Simulation summary

Formula  Symmetry  Case  Method  Remark  Number density of defects degrading the 300 K lattice thermal conductivity by 10% [per cm³]  Number density of defects degrading the 300 K lattice thermal conductivity by 50% [per cm³]
4H-SiC  P63mc  Se on C's site, 4H polytype, hexagonal (h) C site, charge +2, no free-carrier scattering, averaged over directions  HSE06 (partly with r2SCAN force constants) + T-matrix and Boltzmann transport  the same calculation in r2SCAN missed its lab check on dopants that give free carriers; the defect's scattering is probably a little low  2e+18  4.9e+19